Calculated properties

r2SCAN+rVV10 gives the (116) surface of Al3SbP2 in P-4m2 a surface formation energy of 0.9 J/m^2.
r2SCAN predicts that the (110) surface of Zr5Ir3Au7 in Cmcm has a surface formation energy of 1.7 J/m^2.
r2SCAN+rVV10 gives the (101) surface plane of La4 N4 O1 Y1 in Cm, no. 8 a surface formation energy of 1.0 J/m^2.
r2SCAN predicts that the (100) surface plane of Ge1 In14 Mg9 S32 in P1, no. 1 (remark: may be polar) has a surface formation energy of 0.6 J/m^2.